Computed values

Task: estimate the r2SCAN+rVV10 result for acetylacetone (enol) adsorbed on GaAs(100)-(2×2), ending in As-S pairs (molecular adsorbate, areal density 0.78 nm⁻²).
Answer: closest nonbonded contact between adsorbate O and surface As 2.93 Å